crystal & system & functional & effective coordination of Ba atoms & mean bond length of barium atoms [Å] & effective coordination of Zr atoms & mean bond length of zirconium atoms [Å] & effective coordination of O atoms & mean bond length of oxygen atoms [Å] \\
\hline
antipolar orthorhombic (Pbca) ZrO2 with Ba on 6.25% of the cation sites and compensating vacancies on 3.12% of the O sites & clamped to the polar phase's (111) plane at +2% biaxial strain, in its own lowest orientation, one quasi-random Zr30Ba2O62 cell & r²SCAN+rVV10 & 7.4 & 2.659 & 6.4 & 2.151 & 3.2 & 2.152 \\